Computed values

crystal  space group  system  functional  remark  result
BrCCuO  Pmn2₁, orthorhombic  -  r2SCAN+D3(BJ)+SOC  -  volume per atom 20 Å3/atom
Cd₃Se₇Zn₄  R3m, rhombohedral  +2% biaxial (0001) strain at constant perpendicular cell length  r²SCAN  -  total energy per atom referenced to zero strain 7.873 meV per atom; ⟨σ∥⟩ (tension positive) 2.388 GPa
AuNi₂Pt₃  P4/mmm, tetragonal  -  SevenNet-0 (machine-learned potential)  -  E_f 0.0 eV per atom
BCo₂Ga₂La  P4/mmm, tetragonal  [100]–[001] shear strain: +3.38%  LDA  -  net magnetization 0.2 μB per atom
Pd₃Si₂  R3̄m, rhombohedral  -  BLYP  -  DOS within ~0.2 eV of EF 0.444 states/eV per atom
CuMgNiSn  F4̄3m, cubic  -  r2SCAN+rVV10  -  volume per atom 15 Å3/atom
AlAs₂In₅P₄  P3m1, trigonal  +2.4% biaxial (0001) strain at constant perpendicular cell length  r²SCAN  without LO-TO splitting  highest phonon wavenumber at q = 0 (without LO–TO splitting) 413 cm^-1
CsSrH2F  P4/mmm  +1% biaxial strain in the (001) plane  HSE06  -  calculated direct band gap 3.799 eV
Ca₃O₄Zn  I4/mmm, tetragonal  -  vdW-DF  -  elastic stiffness constant C33 210.0 GPa; elastic stiffness constant C44 75.95 GPa; Hill-averaged Poisson ratio 0.230; aggregate compressional wave velocity VP 7.262 km/s; transverse wave speed cT in a polycrystalline solid 4.301 km/s; Debye characteristic temperature from elastic data 593.6 K
AlGa₂Ni₂  P3̄m1, trigonal  biaxially strained by -1% in the (0001) plane  r²SCAN  -  volume per atom 13 Å3/atom
Nb5Al  Cmmm  -  PET-OMat-S (machine-learned potential)  -  E_f -0.1 eV per atom
As₄In₅Sb  R3m, rhombohedral  -  r²SCAN  without LO-TO splitting  highest phonon wavenumber at q = 0 (without LO–TO splitting) 223 cm^-1